Calculated properties

At the r2SCAN+rVV10 level, KTl2NbO4 (Pmn21) shows a layer electron affinity of 1.71 eV, a layer thickness between outermost nuclei of 5.20 Å, a layer spacing in the crystal of 7.62 Å and a shortest contact between layers of 3.70 Å.